Computed values

Within r2SCAN, monoclinic K<sub>2</sub>NpO<sub>4</sub>(O<sub>2</sub>) (C2/m) is found to have a magnetisation of 0.068 T.

YScCu2Ga2 (P-3m1) was studied in r2SCAN, where its interband ε2 (0.5 eV) equals 27, its interband ε2 (0.75 eV) equals 37, its interband ε2 (1 eV) equals 44, its interband ε2 (1.25 eV) equals 29, its interband ε2 (1.5 eV) equals 22 and its interband ε2 (2 eV) equals 12.